Calculated properties

Mg6Zr2C (#164) by r2SCAN -> crystal density 2.95 g/cm3, energy relative to competing phases -3 meV per atom, cohesion energy 3.50 eV per atom, DOS(EF) 0.41 per eV per atom
Zr6C5As2 (#164) by r2SCAN -> crystal density 6.56 g/cm3, energy relative to competing phases 130 meV per atom, cohesion energy 6.89 eV per atom, DOS(EF) 0.25 per eV per atom